Experimentally, Xe (solid, Fm-3m) at ambient pressure has an exciton binding energy of 1 eV (single crystal, n=1 Frenkel exciton) and a refractive index of 1.49 (40 K). When xenon (Im3̄m) (at p = 2 GPa) is calculated with HSE06+BSE, the binding energy of the lowest Q = 0 exciton is 0.796 eV, the first bright exciton energy EX is 6.717 eV and the refractive index at 589 nm including excitonic effects is 1.795. We ran MGGAC on ordered ScP₀.₈Sb₀.₂ (R3̄m) and found that its electronic DOS in a window of about ±0.2 eV centered on the Fermi energy is 0.151 states/eV per atom. When Cd2SnPbPAs3 (P1) (+2% biaxial strain in the (001) plane) is calculated with DFT-r2SCAN, the V/N is 29 A^3/atom. We ran rev-vdW-DF2 on C6H10O6 (C2) (at 2 GPa) and found that its calculated band gap is 4.1 eV. We ran DFT-HSE06 on Li₁₀SiP₂S₁₂ (P4₂mc) and found that its cell length a is 8.747 Å, its lattice parameter c is 12.54 Å, its calculated density is 1.884 g/cm^3 and its mean nearest-neighbour (NN) spacing is 2.210 Å. We ran RPA@r²SCAN on CClN (I4mm) and found that its ΔEf is 0.4 eV per atom. Experimentally, unstrained Li3GaN2 (Ia-3) has a density of 3.35 g/cm³ (powder). When lithium gallium nitride (Ia3̄) ((110) plane strained biaxially by -1%) is calculated with DFT-r2SCAN, the calculated density is 3.665 g/cm^3, the mean nearest-neighbour (NN) spacing is 2.007 Å, the shortest Li nearest-neighbour distance is 2.036 Å, the first-shell Li bond distance (max.) is 2.525 Å and the strain perpendicular to the (110) plane is 0.409 %. When Sn₄Hg₂S₃Te₃ (Pm) is calculated with DFT-HSE06, the calculated band gap is 0.9 eV. We ran DFT-PBEsol on AlBN₂ (R3m) (remark: doubtful) and found that its harmonic average of the effective mass of holes over crystal directions is 0.700 mₑ. We ran HSE12s on CrRh2 (I4/mmm) and found that its minimum optical phonon frequency ω_min at the Γ point (imaginary modes negative) is 130.5 cm-1. We ran DFT-PBEsol on Mg₂AlSbN₄ (Pmn2₁) and found that its V/N is 13 A^3/atom. We ran MACE-MPA-0 (machine-learned potential) on Ti3AuIn2 (P4/mmm) and found that its bulk modulus K is 101 GPa. We ran DFT-HSE06 on WPt4Ni3 (I4/mmm) and found that its calculated band gap is 0.0 eV. We ran PET-OMAD-S (machine-learned potential) on CaSn₂Bi₂ (R3̄m) and found that its minimum optical phonon frequency ω_min at the Γ point (imaginary modes negative) is 47.62 cm-1. When Hf₂Ti₂SnS₁₀ (C2/m) ((100) plane strained biaxially by +0.8%) is calculated with rev-vdW-DF2, the V/N is 21 A^3/atom. We ran DFT-PBEsol on Tl2BiSbO8 (Immm) (remark: without LO-TO splitting) and found that its highest phonon wavenumber at q = 0 (without LO–TO splitting) is 659 cm-1. When Pb2GeF8 (C2/m) is calculated with DFT-r2SCAN, the V/N is 16 A^3/atom. We ran DD-RSH-CAM on tungsten hexachloride (R3̄) (at p = 3 GPa) and found that its calculated band gap is 2.9 eV. We ran DFT-PBEsol on Ni₂Co₃Ru₅ (Amm2) (ordering with Amm2 symmetry, 30% of pairs unlike) and found that its spin polarization near the Fermi level is -20.36 % and its maximum local spin moment is 1.531 μB. We ran DD-r²SCANH on MgCu2SiSSe3 (Cm) (-1.6% biaxial strain in the (001) plane) and found that its calculated Eg (direct) is 2.512 eV. When Sn₃S₂Se₄ (P3m1) is calculated with r²SCAN+D3(BJ), the electron effective mass m* is 0.37 mₑ. When Ti₃Mo₂Al (P4/mmm) (at p = 12 GPa) is calculated with DFT (LDA), the V/N is 14 A^3/atom. When ordered Cd₀.₂₅Hg₀.₇₅Te (I4̄2m) is calculated with DFT-PBEsol, the bulk modulus K is 42 GPa. We ran DFT-PBEsol on Pd₃Cu₂In₂ (R3̄m) ((0001) plane strained biaxially by +0.5%) and found that its electronic DOS in a window of about ±0.2 eV centered on the Fermi energy is 0.361 states/eV per atom, its elastic strain energy is 0.713 meV atom⁻¹ and its half-trace of the in-plane stress tensor (compression negative) is 1.462 GPa. When Ta₂W₃TiC₆ (P4mm) is calculated with DFT (LDA) (remark: doubtful: it includes the strain energy of another functional's geometry), the ΔEf is -0.4 eV per atom. When Ba₂BiTaO₆ (R3̄) is calculated with DFT-PBEsol, the median optical transition energy E_med is 6.404 eV. When RuFeCoGa (P4/nmm) is calculated with DFT-PBEsol, the V/N is 12 A^3/atom. We ran GLLB-SC on NaNbWO₆ (P4̄2₁m) ((001) plane strained biaxially by +1%) (remark: doubtful) and found that its electron effective mass m* is 2.45 mₑ. We ran DFT-HSE06 on TiRu₅Al₄ (P4/mmm) and found that its calculated band gap is 0.0 eV. We ran DFT-PBEsol on CuAgGeS₃ (Cm) ((001) plane strained biaxially by -2.25%) and found that its first-shell Ag bond distance (max.) is 2.498 Å and its strain perpendicular to the (001) plane is 2.687 %. When Bi2Se3 (trigonal, R-3m) is measured, the electron mass is 0.15 m_e (density-of-states). We ran DFT-r2SCAN on orthorhombic bismuth selenide and found that its electron effective mass m* is 0.30 mₑ. When GeH₃BCl₅PSi (P2₁/m) (at p = 1 GPa) is calculated with DFT (LDA), the harmonic average of the effective mass of holes over crystal directions is 1.312 mₑ.